DFT results

r²SCAN gives RbAl(SeO$_{4}$)$_{2}$ [P$\bar{1}$, #2] a magnetization M of 0.0 μB/atom. r²SCAN+rVV10 gives PtSi$_{2}$O$_{6}$ [P$\bar{1}$, #2] a magnetization M of 0.0 μB/atom. r²SCAN predicts that Na$_{4}$NiO$_{4}$ [P$\bar{1}$, #2] has a magnetization M of 0.0 μB/atom. r²SCAN+U+rVV10 predicts that rutile MoO$_{2}$ [P4$_{2}$/mnm, #136] has a magnetization M of 0.7 μB/atom.